LDA predicts that Ir$_{Ta}$ in Ta$_{2}$PdS$_{6}$ (C2/m) (1 in 6) has a density of states N(E) averaged over approximately E$_{F}$ ± 0.4 eV of 0.185 states/eV per atom.